Within DFT (PBEsol), ZrTi3Mo4Ge4 [Pm] is found to have an enthalpy of formation of -0.55 eV atom⁻¹.

Within rVV10, Pb_Sb (3-fold site) in stibnite Sb2S3 (1 out of 16) is found to have a ΔE_sub of 0.24 eV.

Within DFT (r2SCAN), Ti_Pt in hexagonal PtSn (1 out of 16) (remark: doubtful) is found to have a ΔE_sub of 1.17 eV.

A slab cut parallel to the (10-10) plane of TaMoFe4 (~8 Å thick, outermost Fe replaced by Mn) was studied in DFT (r2SCAN) (remark: doubtful), where its net spin moment equals 1.52 μ_B/atom.

Within hybrid DFT (HSE06), Sb_Pd^0 (site 2 of 2) in Pd6InSb [P-6m2] (24-atom cell, μi = μi(pure element)) (remark: doubtful: it includes the strain energy of another functional's geometry) is found to have a formation enthalpy of 0.42 eV.

Cd_Sn in Ba5Al5Sn [P-6m2] (1 out of 4) was studied in DFT (r2SCAN), where its D(E) averaged from about 0.4 eV below to about 0.4 eV above EF equals 0.458 states/eV per atom.

Within DFT-LDA, the (1 0 0) HfPtPdCu surface [I-4m2] (9.9 Å thick layer) is found to have a workfunction of 4.77 eV.

Within MACE-MPA-0 (machine-learned potential), Sc3CoAl3Sn2 [P-62m] is found to have a Hill shear modulus of 47.61 GPa, a polycrystalline Young's modulus (Hill) of 119.3 GPa, a second-order elastic constant C11 of 127.0 GPa, a second-order elastic constant C12 of 54.24 GPa, a second-order elastic constant C13 of 55.05 GPa and a second-order elastic constant C33 of 144.7 GPa.

Within DFT (r2SCAN), Co_Cu^0 in CoCuO3 [R-3] (40-atom cell, μi = μi(pure element)) (remark: doubtful: the cells may be in different spin or electronic states, so their differences needn't come from the stated change) is found to have a formation enthalpy of -3.51 eV.

The (110) surface of Sc2Cu2Sn [Cmmm] (15.8 Å film) was studied in DFT (PBEsol), where its E_surf equals 1.63 J/m^2.

Li2RaGeTe3Se [Cm] was studied in MS0, where its directional harmonic mean hole mass ⟨1/mh*⟩⁻¹ equals 0.688 m_e.

Within DFT-LDA, TaW2 [P21/m] is found to have a cell volume per atom of 15.9 Å³ per atom.

Sr4As2Te [I41/amd] was studied in hybrid DFT (HSE06), where its calculated largest energy gap near the Fermi level equals 1.868 eV and its calculated energy separation between the highest filled and lowest empty states equals 1.868 eV.

Within hybrid DFT (HSE06), V_C^0 (next to 3 Mo and 3 Ti) in Ti2Mo2C3 [R-3m] (28-atom cell, μi = μi(pure element)) (remark: doubtful: it includes the strain energy of another functional's geometry) is found to have a formation enthalpy of 2.06 eV.

Rb2AsOF5 [I4mm] was studied in hybrid DFT (HSE06), where its Hill shear modulus equals 7.48 GPa, its polycrystalline Young's modulus (Hill) equals 19.69 GPa, its second-order elastic constant C11 equals 28.22 GPa, its second-order elastic constant C12 equals 12.85 GPa, its second-order elastic constant C13 equals 12.99 GPa and its second-order elastic constant C33 equals 26.64 GPa.

Si substituting for Al (site 1 of 3) in Ga3Al3P5Sb [P3m1] (1 in 9) was studied in r2SCAN+SOC (remark: doubtful: it includes the strain energy of another functional's geometry), where its ΔE_sub equals 2.15 eV.

Within PET-OMAD-S+D3(BJ) (machine-learned potential), Se substituting for As (site 2 of 4) in In6NPAs4 [Pm] (1 in 8) is found to have a ΔE_sub of -0.65 eV.

Within hybrid DFT (HSE06), the (101) surface of Fe8Si [I4/mmm] (6.2 Å film) is found to have a net spin moment of 2.56 μ_B/atom.

Within hybrid DFT (HSE06), the (11-20) RhTeS2 surface [R-3m] (10.6 Å thick layer) is found to have a workfunction of 4.64 eV.

Within r2SCAN+D4, Sb_Te (site 2 of 3) in Cd5ZnSe3Te3 [P3m1] (1 out of 9) is found to have a ΔE_sub of 1.80 eV.

Au_In in rock-salt InAs [Fm-3m] (1 out of 27) was studied in hybrid DFT (HSE06) (remark: doubtful: it includes the strain energy of another functional's geometry), where its ΔE_sub equals 0.86 eV.

Within DFT (r2SCAN), the (10-10) Y3Rh2PdIn3 surface [P-62m] (12.9 Å thick layer) is found to have a workfunction of 3.40 eV.

YAu3 [Pmmn] was studied in PET-OMat-S (machine-learned potential), where its cell volume per atom equals 20.2 Å³ per atom.

Sr4PbSe5 [I4/m] was studied in DFT (PBEsol) (remark: doubtful), where its average electron effective mass equals 0.24 m_e.